Simulation summary

crystal  system  method  remark  result
pristine (1̄11) facet of m-HfO₂  surface Hf atom (bonded to 6 O, and to N of the adsorbate; 0.9 Å below the adsorbate-free surface's top heavy atom; one of 3 alike) beside the adsorbed product of the step Sn(NMe2)4 → Sn(NMe2)3* + NMe2*, coverage 0.76 per nm²  r²SCAN+rVV10  the product may have lower forms  shortest bond length Hf-O 2.05 Å; longest bond length Hf-O 2.31 Å; bond length Hf-N (to the adsorbate) 2.39 Å
amorphous InGaZnO₄ quenched at 3 K/ps  O atom (of those within 4 Å) whose 1s level changes most at an O vacancy holding two H (charge 0)  HSE06 ΔSCF on r²SCAN geometries  not checked against measurements; a learned potential made the glass; some sites include a lasting rearrangement of the glass  core-level O 1s binding-energy shift (relative to its element's mean in the defect-free film, mean over 8 sites) -0.16 eV; core-level O 1s binding-energy shift (relative to its element's mean in the defect-free film, lowest of 8 sites) -0.69 eV; core-level O 1s binding-energy shift (relative to its element's mean in the defect-free film, highest of 8 sites) 0.26 eV; scatter (1σ) of the core-level O 1s binding-energy shift (over 8 sites) 0.37 eV
the aqueous cleavage of the Zr-O bond of ZrF3-OZr(OH)3 (a cluster model of ZrO2) by HF  3 further explicit waters, etchant at 1 mol/L, a path on which the metal first binds the new group  LC-ωPBE-D3(BJ)/SMD//B3LYP-D4  this method missed its lab check; the change with temperature is unreliable; the metal has fewer neighbors than in many solids, so may react far more easily than its film; the metal may hold too few waters; ωB97M-V's barriers on metals are below measured ones; forms with a further bridge, which can be much lower, were left out  log10 of the Eyring rate per bond in s⁻¹ (80 °C, 1 mol/L of etchant) 3.8
V_O with added H near the a-La₂O₃/a-SiO₂ interface  6.0 Å into the amorphous SiO2 from interface 1  hybrid DFT (HSE06)  one site in one model; shallow levels aren't counted; the passivant doesn't stay bonded at the defect; includes a wider rearrangement of the stack; its depth differs with its charge  stable charge with the Fermi level at the VBM of amorphous La2O3 3 e; stable charge with the Fermi level at the CBM of amorphous La2O3 -1 e